Calculated properties

When substitutional F on the O site next to an O vacancy (F_O–V_O) in A-type La2O3 (charge -2, spin 3/2, on the O site with 6 La at a mean 2.73 Å and the O site with 4 La at a mean 2.39 Å, about Cs symmetry, nucleus: La with 5 O at 2.35 to 3.02 Å and 1 F at 2.91 Å, with the most spin, mean of 2 alike) is calculated with hybrid DFT (HSE06) (remark: hardly checked against measurements for such a metal; the ground state is unsure; the orbital term is left out, and may be large; the isotropic part lacks core polarization), the isotropic ¹³⁹La hyperfine coupling a is 46.5 MHz and the axial ¹³⁹La hyperfine coupling b (A∥ = a + 2b) is 2.78 MHz.